According to HSE03, Ti4GaPb (P-6m2, No. 187) has a K_0 of 124 GPa. At the MACE-MPA-0 (machine-learned potential) level, MgZr3N4 (I4/mmm, No. 139) shows a K_0 of 209 GPa. At the PBEsol level, Ba2SnS4 (Ama2) shows a K_0 of 31 GPa. At the r²SCAN level, SnSiC (P-3m1, No. 164) shows a K_0 of 101 GPa. At the MACE-MPA-0 (machine-learned potential) level, Lu3Sc3TaO12 (R3, No. 146) shows a K_0 of 155 GPa. At the PBEsol level, Cr3Si-type Nb3Rh shows a K_0 of 220 GPa. At the MACE-MPA-0 (machine-learned potential) level, BaNi (P63/mmc) shows a K_0 of 33 GPa. At the LDA level, TaVNi2Al2 (P-4m2, No. 115) shows a K_0 of 173 GPa. According to MACE-MPA-0 (machine-learned potential), CuHgInTe2S (P1, No. 1) has a K_0 of 39 GPa. At the PET-OMat-S (machine-learned potential) level, Yb4AgPt3Sb4 (P-43m, No. 215) shows a K_0 of 91 GPa. According to PBEsol, AlB4N5 (R3m, No. 160) has a K_0 of 323 GPa. According to PBEsol, Hg2Zn3S3Se2 (R3m, No. 160) has a K_0 of 63 GPa.